DFT results

[r²SCAN+rVV10] amorphous Zr42Hf25Ti25Ta8 oxide (remark: a learned potential made the glass): dens. = 6.254 g/cm³, tensile modulus = 132 GPa, cation coordination number (mean) = 6.24, average bond distance = 2.074 Å, ΔE_form = -3.53 eV/atom
[r²SCAN+rVV10] amorphous Ge22Si20Te51Se7 (remark: a learned potential made the glass): dens. = 4.622 g/cm³, tensile modulus = 19.5 GPa, average number of nearest neighbors per atom = 2.81, average bond distance = 2.572 Å, ΔE_form = -0.000978 eV/atom
[r²SCAN+rVV10] amorphous Mg0.5Hf0.35Al0.15O1.43 (remark: a learned potential made the glass): dens. = 5.949 g/cm³, tensile modulus = 137 GPa, cation coordination number (mean) = 5.28, average bond distance = 2.031 Å, ΔE_form = -3.30 eV/atom
[a learned potential] amorphous Se0.54As0.4Ge0.06: dens. = 4.223 g/cm³, total atomic number density = 33.04 atoms/nm³, average number of nearest neighbors per atom = 2.53
[r²SCAN with HSE06's shift] amorphous Ta86Ge14 oxide (remark: a learned potential made the glass): calculated Tauc optical gap = 4.77 eV, real part of the refractive index at 633 nm = 2.015
[r²SCAN with HSE06's shift] amorphous Ga0.57Zn0.43O1.28 (remark: a learned potential made the glass): real part of the refractive index at 633 nm = 1.929
[r²SCAN with HSE06's shift] amorphous Y0.67Lu0.23Si0.1O1.55 (remark: a learned potential made the glass): calculated Tauc optical gap = 5.40 eV, real part of the refractive index at 633 nm = 1.957
[r²SCAN with HSE06's shift] amorphous Se0.81Ge0.19 (remark: a learned potential made the glass): real part of the refractive index at 1550 nm = 2.485
[r²SCAN with HSE06's shift] amorphous Hf0.53Ba0.35Al0.12O1.59 (remark: a learned potential made the glass): calculated Tauc optical gap = 5.38 eV, real part of the refractive index at 633 nm = 1.907
[r²SCAN with HSE06's shift] amorphous Si0.56B0.25Al0.1Li0.09O1.69 (remark: a learned potential made the glass): calculated Tauc optical gap = 7.65 eV, real part of the refractive index at 633 nm = 1.460
[r²SCAN+rVV10] amorphous Se0.89In0.11 (remark: a learned potential made the glass): dens. = 4.553 g/cm³, average number of nearest neighbors per atom = 2.42, average bond distance = 2.489 Å, ΔE_form = -0.0696 eV/atom
[r²SCAN with HSE06's shift] amorphous Bi61Al32Ta7 oxide (remark: a learned potential made the glass): calculated Tauc optical gap = 3.47 eV, real part of the refractive index at 633 nm = 2.218
[r²SCAN with HSE06's shift] amorphous AlLaOx (Al:La = 50:50) (remark: a learned potential made the glass): calculated Tauc optical gap = 5.56 eV, real part of the refractive index at 633 nm = 1.903
[DFT (r2SCAN)] amorphous Hf65La19Mg16 oxynitride with 29% N (remark: a learned potential made the glass): εs = 21.7
[r²SCAN+rVV10] amorphous hafnium silicon oxynitride (Hf0.87Si0.13O1.195N0.537) (remark: a learned potential made the glass): dens. = 9.174 g/cm³, tensile modulus = 166 GPa, cation coordination number (mean) = 5.92, average bond distance = 2.092 Å, ΔE_form = -2.97 eV/atom
[DFT (r2SCAN)] amorphous W0.4Pb0.22Te0.38O2.18 (remark: a learned potential made the glass): εs = 18.1